r2SCAN + Boltzmann transport predicts that the Al termination of CsCl-type NiAl(100) with atomic F adsorbed at a coverage of one atom per cell (surface cell area 131 Å²) (remark: this method missed its lab check on pure metals) has a surface diffuseness 1 − p (0 = fully specular) of 0.062, a dρ/d(1/t) per surface in the thick-film limit of 0.71 μΩ cm nm, a per-defect diffuse scattering cross section of 5.2 Å² and a defect contribution to resistivity times film thickness, relative to the clean surface and normalized to 1 defect/nm² of 0.59 μΩ cm nm. LAK + Boltzmann transport predicts that hcp Ru(11-20) with one adsorbed S atom per cell (80 Å² surface cell) (remark: the same calculation in r2SCAN missed its lab check) has a surface diffuseness 1 − p (0 = fully specular) of 0.755, an excess resistivity × film thickness per surface, thick-film limit, mean over current directions of 5.79 μΩ cm nm, a resistivity increase due to surface scattering times film thickness, per surface, for thick films carrying current along [0001] of 2.97 μΩ cm nm, a resistivity increase due to surface scattering times film thickness, per surface, for thick films carrying current along [1-100] of 8.61 μΩ cm nm, a per-defect diffuse scattering cross section of 8.7 Å² and a defect contribution to resistivity times film thickness, relative to the clean surface and normalized to 1 defect/nm² of 0.67 μΩ cm nm.